r2SCAN shifted to the HSE06 gap + SOC run on Rb3K2NpS6 (C2/m) finished: long-wavelength limit of the optical refractive index n∞ = 2.17, clamped-ion dielectric permittivity ε(∞) = 4.70, refractive index at 589 nm = 2.29, long-wavelength Δn = 0.025, optical birefringence at 589 nm = 0.029, direct absorption onset at α = 1 μm⁻¹ = 1.71 eV
r2SCAN+rVV10 shifted to the HSE06 gap run on C14H14CuN4O6 (P-1) finished: long-wavelength limit of the optical refractive index n∞ = 1.74, clamped-ion dielectric permittivity ε(∞) = 3.04, refractive index at 589 nm = 1.80, long-wavelength Δn = 0.270, optical birefringence at 589 nm = 0.346, Abbe no. = 15
r2SCAN+rVV10 shifted to the HSE06 gap run on Li2S2O6·2H2O (Pnma) finished: long-wavelength limit of the optical refractive index n∞ = 1.63, clamped-ion dielectric permittivity ε(∞) = 2.66, refractive index at 589 nm = 1.65, long-wavelength Δn = 0.024, optical birefringence at 589 nm = 0.023, Abbe no. = 60; vs experiment: Li2S2O6(H2O)2 (phase not stated): refractive index = 1.5788 (at 589 nm, greatest principal value, 298 K)
r2SCAN shifted to the HSE06 gap run on Rb3Ho2ErO6 (C2/m) finished: long-wavelength limit of the optical refractive index n∞ = 1.83, clamped-ion dielectric permittivity ε(∞) = 3.33, refractive index at 589 nm = 1.85, long-wavelength Δn = 0.059, optical birefringence at 589 nm = 0.063, Abbe no. = 43
r2SCAN+U shifted to the HSE06 gap run on TlBe2MoF8 (R-3) finished: long-wavelength limit of the optical refractive index n∞ = 1.58, clamped-ion dielectric permittivity ε(∞) = 2.49, refractive index at 589 nm = 1.60, long-wavelength Δn = 0.002, optical birefringence at 589 nm = 0.003, Abbe no. = 43
r2SCAN+rVV10 shifted to the HSE06 gap run on C24H48N2O2 (P-1) finished: long-wavelength limit of the optical refractive index n∞ = 1.60, clamped-ion dielectric permittivity ε(∞) = 2.55, refractive index at 589 nm = 1.61, long-wavelength Δn = 0.016, optical birefringence at 589 nm = 0.017, Abbe no. = 73
r2SCAN+rVV10 shifted to the HSE06 gap run on Cs3Tl3PbCl8 (R-3m) finished: long-wavelength limit of the optical refractive index n∞ = 1.78, clamped-ion dielectric permittivity ε(∞) = 3.17, refractive index at 589 nm = 1.82, long-wavelength Δn = 0.010, optical birefringence at 589 nm = 0.012, Abbe no. = 26
r2SCAN shifted to the HSE06 gap + SOC run on CdZnTe2 (P-4m2) finished: long-wavelength limit of the optical refractive index n∞ = 2.72, clamped-ion dielectric permittivity ε(∞) = 7.38, refractive index at 589 nm = 3.03, long-wavelength Δn = 0.011, optical birefringence at 589 nm = 0.028, direct absorption onset at α = 1 μm⁻¹ = 1.66 eV
r2SCAN+rVV10 shifted to the HSE06 gap run on HAs2PO6 (P21/c) finished: long-wavelength limit of the optical refractive index n∞ = 1.78, clamped-ion dielectric permittivity ε(∞) = 3.16, refractive index at 589 nm = 1.81, long-wavelength Δn = 0.036, optical birefringence at 589 nm = 0.040, Abbe no. = 38
r2SCAN+U shifted to the HSE06 gap run on LaY3Ti4O12 (Pm) finished: long-wavelength limit of the optical refractive index n∞ = 2.23, clamped-ion dielectric permittivity ε(∞) = 4.98, refractive index at 589 nm = 2.47, long-wavelength Δn = 0.097, optical birefringence at 589 nm = 0.267, direct absorption onset at α = 1 μm⁻¹ = 2.33 eV
r2SCAN+rVV10 shifted to the HSE06 gap run on CsCeTe2 (R-3m) finished: long-wavelength limit of the optical refractive index n∞ = 2.26, clamped-ion dielectric permittivity ε(∞) = 5.12, refractive index at 589 nm = 2.40, long-wavelength Δn = 0.097, optical birefringence at 589 nm = 0.138, direct absorption onset at α = 1 μm⁻¹ = 3.43 eV
r2SCAN+rVV10 shifted to the HSE06 gap run on Rb2MgNpS4 (P2/m) finished: long-wavelength limit of the optical refractive index n∞ = 2.14, clamped-ion dielectric permittivity ε(∞) = 4.56, refractive index at 589 nm = 2.23, long-wavelength Δn = 0.140, optical birefringence at 589 nm = 0.178, Abbe no. = 15